Computed values

When one impact of a neutral 25 eV Ar atom on Si(111):H (one H per top Si atom) after exchange of 5.2 H per nm² for F (normal incidence, b(F) = 1.28 Å and b(Si) = 1.25 Å, with F 1.6 Å above and Si 0.1 Å below the top, T_s = 0 K, taken at maximum projectile force) is calculated with r2SCAN molecular dynamics (remark: one trajectory, not a mean), the F_projectile is 15.2 eV/Å, the projectile distance to the closest fluorine atom is 1.76 angstrom, the signed depth of the projectile from the uppermost host atom (positive downward) is -2.37 angstrom and the E_kin of the projectile is 18.41 eV.
When a single tantalum atom on the (10-10) face of ruthenium is calculated with transition-state theory on r2SCAN+rVV10 with PBEsol's prefactor (remark: this method missed its lab check on barriers; the slab's magnetism may be an artefact), the adatom hop rate per path along the easy diffusion direction at 25 °C is 1.5e+07 s⁻¹, the adatom hop rate per path along the easy diffusion direction at 100 °C is 1.8e+08 s⁻¹, the adatom hop rate per path along the easy diffusion direction at 250 °C is 3.2e+09 s⁻¹ and the adatom hop rate per path along the easy diffusion direction at 400 °C is 1.6e+10 s⁻¹.
We ran PBEsol ΔSCF on r2SCAN+rVV10 geometries on a Cl atom (in Cl4Mo; bonded to Mo, and to Pd of the surface; one of 4 alike) of the adsorbed product of the step MoCl5 → MoCl4* + Cl* on clean Pd(111) surface (surface coverage 0.95 nm⁻²) (remark: its lab check passed, but had no case like this; may be in another magnetic state; the product may have lower forms) and found that its Cl 2p3/2 binding energy (referenced to the Fermi level, calibrated to one measured line) is 198.03 eV.
When Sn at the Σ5 (001) twist GB in fcc Ir (most open Ir substitutional site, solute coverage 1/0.74 nm⁻²) is calculated with r2SCAN (remark: this method missed its lab check), the segregation energy ΔE_seg from a bulk Ir substitutional site (negative if bound) is -0.86 eV.
We ran r2SCAN+rVV10 on one In adatom on O/TiN(111) (θ_O = 1 ML, O on the sites of the next N layer) (remark: an idealized termination) and found that its shortest distance to an O atom at the transition state of the lowest-barrier hop is 2.40 angstrom, its elevation above the unadsorbed surface's outermost atom at the activated state of the easiest hop is 1.99 angstrom, its Bader charge at the transition state for the most favourable hop is 0.83 e and its adatom spin moment magnitude (Hirshfeld) at the lowest-barrier hopping saddle point is 0.00 μB.
When the reaction Al(CH3)2Cl* → Al(CH3)2* + Cl* on Al-terminated γ-TiAl(110) precovered with 4.4 N(CH3)2 per nm² (1.37 nm² of surface per periodic cell) is calculated with r2SCAN+rVV10//rev-vdW-DF2 (remark: the same calculation in rev-vdW-DF2 missed its lab check on clean surfaces' barriers; the saddle has no imaginary mode on a rigid slab; the layer rearranges into a higher form than its reference, and a lower one may exist; the slab's lower magnetic state isn't used), the E_TS − E_IS, with the adsorbed reactant as initial state is 0.76 eV and the transition-state energy referenced to the vapor-phase reactant is 0.20 eV.
When an In atom (bonded to 6 O at 2.12 to 2.23 Å) in non-crystalline In-Zn oxide of metal composition In:Zn = 1:1 (pristine, quenched model 6) is calculated with r2SCAN (remark: such values missed their lab check, which had only other elements; a learned potential made the glass; the sign means little, as η is near 1), the ¹¹⁵In quadrupolar coupling constant C_Q is -112 MHz and the asymmetry η_Q of the quadrupole coupling tensor is 0.92.
We ran r2SCAN on the 24 Zn atoms in non-crystalline In-Zn oxide of metal composition In:Zn = 2:1 (pristine, quenched model 3) (remark: such values missed their lab check; a learned potential made the glass) and found that its mean absolute C_Q(⁶⁷Zn) (all sites) is 23.0 MHz, its mean zinc-67 quadrupolar coupling magnitude C_Q for the 19 atoms with 4 oxygen nearest neighbours is 23.1 MHz and its mean zinc-67 quadrupolar coupling magnitude C_Q for the 4 atoms with 5 oxygen nearest neighbours is 15.2 MHz.